According to HSE06 on r2SCAN geometries, the carbon vacancy in the core of the 90° C-core Shockley partial in SiC [F-43m] (Burgers vector 1/6⟨112⟩, line along ⟨110⟩, glide plane (111), core structure: glide set, with the double-period reconstruction, one defect per 12.3 Å of line) (remark: the same calculation in r2SCAN missed its lab check in Si) has a segregation energy from the bulk (charge state +2) to the dislocation core (charge state 0), Fermi level at mid-gap, sign chosen so that positive means attraction of 2.22 eV, a dislocation binding energy of the defect with charge +2, positive if attractive of 1.17 eV, a dislocation binding energy of the defect with charge +1, positive if attractive of 2.50 eV and a dislocation binding energy of the defect with charge 0, positive if attractive of 3.57 eV.
At the dielectric-dependent r2SCAN hybrid on r2SCAN geometries level, Mo interstitial at the perfect screw (0°) dislocation in Si [Fd-3m] (Burgers vector 1/2⟨110⟩, line along ⟨110⟩, core structure: glide set, reconstructed with a double period, one defect per 15.4 Å of line) (remark: the same calculation in r2SCAN missed its lab check) shows a dislocation binding energy of the defect with charge 0, positive if attractive of 0.71 eV.